[r2SCAN] AgAs3O12PbZn2 [C2/c], (22-1) slab (remark: may be polar): γ_surf = 0.6 J m⁻²
[r2SCAN] orthorhombic CrNa2O4 [Cmcm], (010) slab, no spin (remark: may be polar): γ_surf = 1.2 J m⁻²
[r2SCAN] Co4MgZr [F-43m], (311) slab: γ_surf = 2.1 J m⁻²
[r2SCAN] Ca3O9Sc4 [Amm2], (211) slab: γ_surf = 1.5 J m⁻²
[r2SCAN+rVV10] Cs6Pb5InBr18 [P-1], (111) surface (remark: may be polar): γ_surf = 0.3 J m⁻²
[r2SCAN] NbTa [Cmmm], (112) slab: γ_surf = 2.6 J m⁻²
[r2SCAN+rVV10] Ag2PbS4Zn [I-4], (100) slab: γ_surf = 0.5 J m⁻²
[r2SCAN] CuGa3Ni [P3m1], (11-20) slab, no spin: γ_surf = 1.1 J m⁻²
[r2SCAN] fluorite-type Al2Pt [Fm-3m], (211) slab: γ_surf = 1.6 J m⁻²
[PBEsol] Ba3SrGe2 [P21/m], (101) surface (remark: perhaps lowered by a distortion): γ_surf = 0.6 J m⁻²
[r2SCAN+U+rVV10] AgCoO2 [P63/mmc], (21-30) slab, no spin: γ_surf = 1.9 J m⁻²
[r2SCAN] Al3AsO19Y8 [P21], (001) slab, another cut (remark: may be polar): γ_surf = 1.3 J m⁻²
[r2SCAN+rVV10] Ag2HgS3SnTe [Cm], (110) slab: γ_surf = 0.4 J m⁻²
[r2SCAN] Ac2GeMgO6 [R32], (10-17) slab: γ_surf = 1.2 J m⁻²
[r2SCAN] monoclinic Ba2O4Ti, (001) slab: γ_surf = 0.7 J m⁻²
[r2SCAN] Ir2LaSi [I41/amd], (114) slab: γ_surf = 1.6 J m⁻²
[r2SCAN+rVV10] K2NiF4-type Ca2GeO4 [I4/mmm], (001) surface: γ_surf = 1.2 J m⁻²
[r2SCAN+rVV10] AsCu3O4 [I-42m], (213) slab (remark: perhaps lowered by a distortion): γ_surf = 0.3 J m⁻²
[r2SCAN] O9Ta2Zn4 [Pbcn], (110) slab: γ_surf = 1.0 J m⁻²
[r2SCAN] N8RbSc4Zr3 [R-3m], (10-1-3) slab: γ_surf = 3.4 J m⁻²
[r2SCAN] Sc3Ag2Zn2 [I4mm], (112) surface: γ_surf = 1.4 J m⁻²
[r2SCAN] Cu3Sb2Te3 [Pmmn], (310) slab: γ_surf = 0.3 J m⁻²
[r2SCAN] KO12Ta2Te2Tl [Imm2], (103) slab (remark: may be polar): γ_surf = 1.2 J m⁻²
[r2SCAN] BiCdO6Sb [P312], (0001) slab, another cut (remark: may be polar): γ_surf = 1.3 J m⁻²
[r2SCAN] K2PdSb2 [Cmcm], (130) slab (remark: may be polar): γ_surf = 0.3 J m⁻²
[r2SCAN+rVV10] Ta4Pt4In3Ga [P-43m], (111) surface (remark: may be polar): γ_surf = 2.2 J m⁻²
[r2SCAN] Gd3GeO5N [Cmc21], (201) surface: γ_surf = 1.4 J m⁻²
[r2SCAN] Fe2P-type GePd2, (11-21) slab: γ_surf = 1.3 J m⁻²
[r2SCAN] fluorite-type In2Pt, (211) slab: γ_surf = 1.1 J m⁻²
[r2SCAN+rVV10] BaBiSn2 [R-3m], (01-12) slab: γ_surf = 0.6 J m⁻²
[r2SCAN] MoN2 [P-6m2], (0001) slab: γ_surf = 2.0 J m⁻²
[r2SCAN] Ca2MgMoO6 [R3], (0001) slab: γ_surf = 1.2 J m⁻²